* SiO2 on Si(001) under 1.5% biaxial tension, O vacancy (charge 0; 2.6 Å into the amorphous SiO2 from the interface; nearest its centre are Si at 1.2 Å, Si at 1.5 Å and O at 2.1 Å) in a stack: PBEsol on HSE06 geometries (remark: atoms' shifts narrowly missed their lab check; one small model of the interface) defect-induced initial-state Si 2p core-level shift for one atom 1.2 Å from the defect center -0.14 eV, defect-induced initial-state Si 2p core-level shift for one atom 1.5 Å from the defect center -0.18 eV, defect-induced initial-state O 1s core-level shift for one atom 2.1 Å from the defect center 0.05 eV, defect-induced O 1s core-level binding energy shift (initial-state approximation, mean of 2 atoms at 2.4 Å from the defect centre) 0.07 eV, defect-induced initial-state O 1s core-level shift for one atom 2.5 Å from the defect center -0.07 eV, defect-induced O 1s core-level binding energy shift (initial-state approximation, mean of 2 atoms at 2.6 Å from the defect centre) -0.01 eV
* 4H-SiC, oxygen in an interstitial position, 4H phase, 1 × 10^20 cm^-3 of defects with charge -2, ignoring phonon scattering by free carriers: PBEsol (partly with r²SCAN force constants) + T-matrix and Boltzmann transport (remark: the same calculation in r2SCAN missed its lab check on dopants that give free carriers; the defect's scattering is probably a little low) mean phonon-defect scattering rate τ⁻¹ at a frequency of 2 THz 0.26 ns⁻¹, mean phonon-defect scattering rate τ⁻¹ at a frequency of 3 THz 1.3 ns⁻¹, mean phonon-defect scattering rate τ⁻¹ at a frequency of 4 THz 4.1 ns⁻¹, mean phonon-defect scattering rate τ⁻¹ at a frequency of 6 THz 24 ns⁻¹, mean phonon-defect scattering rate τ⁻¹ at a frequency of 8 THz 94 ns⁻¹, mean phonon-defect scattering rate τ⁻¹ at a frequency of 12 THz 58 ns⁻¹